Q: What does DFT (r2SCAN) give for uranium dinitride (Fm-3m, no. 225) (remark: has imaginary modes)?
A: The largest imaginary phonon frequency is -147 cm⁻¹, the maximum phonon wavenumber is 701 cm⁻¹ and the highest zone-centre LO frequency is 588 cm⁻¹.

Task: estimate the DFT (r2SCAN) result for C15 ScAl2 (Fd-3m).
Answer: room-temperature resistivity 16 micro-ohm cm

Q: What does r²SCAN and r²SCAN+rVV10 give for SrLaSbTe (R3m)?
A: The electronic dielectric constant is 9.04, the ionic part of the relative permittivity is 8.45, the real part of the refractive index is 3.01, the Δn is 0.214, the below-gap reflectance is 0.251 and the optical polarizability is 25.2 Å³ per formula unit.

Q: What does r²SCAN+U give for Na2NiF5 (C2/c, no. 15) (remark: without LO-TO splitting)?
A: The maximum zone-center phonon frequency (no LO-TO splitting) is 618 cm⁻¹.

Q: What does r²SCAN+rVV10 give for Pr3Au3Bi4 (I-43d, no. 220) (at 600 K)?
A: The phonon thermal conductivity is 0.82 W m⁻¹ K⁻¹, the isotopically pure lattice thermal conductivity is 0.82 W m⁻¹ K⁻¹, the lattice thermal conductivity at a grain size of 100 nm is 0.63 W m⁻¹ K⁻¹, the lattice thermal diffusivity is 0.54 mm²/s, the ρc_v is 1.53 MJ/(m³ K) and the heat-capacity-weighted anharmonic phonon linewidth as a percentage of frequency is 3.3.

Task: estimate the DFT (r2SCAN) result for Nd2HfS5 (Pnma, no. 62) (at 300 K).
Answer: phonon thermal conductivity along the a axis 2.2 W m⁻¹ K⁻¹, b-direction phonon thermal conductivity kph 3.6 W m⁻¹ K⁻¹ and c-axis lattice thermal conductivity 3.1 W m⁻¹ K⁻¹

Task: estimate the r²SCAN+rVV10 result for RbAuTe (Pmma, no. 51) (at 300 K).
Answer: median vg (heat carriers, lowest-κ direction) 0.82 km/s and median phonon lifetime (heat-carrying modes, minimum-κ direction) 11 ps

Q: What does r²SCAN+rVV10 and r²SCAN give for Sr2MgAs2 (Cmc21)?
A: The average LO phonon energy is 26 meV.

Task: estimate the DFT (r2SCAN) result for PrSF (P4/nmm).
Answer: low-frequency dielectric constant 15

Q: What does DFT (r2SCAN) give for CaCuTeF (P4/nmm)?
A: The maximum phonon wavenumber is 398 cm⁻¹, the highest zone-centre LO frequency is 398 cm⁻¹, the phonon band center is 155 cm⁻¹, the θD (from mean phonon frequency) is 297 K, the widest gap in the phonon density of states is 0 cm⁻¹ and the zero-point vibrational energy (ZPVE) is 28.7 meV/atom.

Q: What does DFT (PBEsol) give for Gd2Co2Al (Immm, no. 71)?
A: The plasma frequency of the majority-spin carriers is 2.1 eV, the majority-spin electronic density of states N_↑(EF) is 0.41 per eV per atom, the λep for majority-spin carriers is 0.64, the electron–phonon transport coupling constant λtr for majority-spin carriers is 0.59, the ħω_p (minority spin) is 2.1 eV and the minority-spin density of states at the Fermi level is 0.37 per eV per atom.

Task: estimate the r²SCAN+rVV10 result for PuBr3-type dysprosium trichloride (remark: without LO-TO splitting).
Answer: maximum zone-center phonon frequency (no LO-TO splitting) 283 cm⁻¹